Calculated properties

HSE run on Zr3TaC2N2 in R-3m, -3% isotropic strain within the (0001) plane finished: mean atomic volume = 11.4 Å^3/atom
r²SCAN run on KLaTi2O6 in Imm2 finished: mean atomic volume = 11.9 Å^3/atom
r²SCAN run on Ga2TaAsO8 in Cmmm finished: mean atomic volume = 10.2 Å^3/atom
r²SCAN run on CaYAsS in R3m finished: mean atomic volume = 24.3 Å^3/atom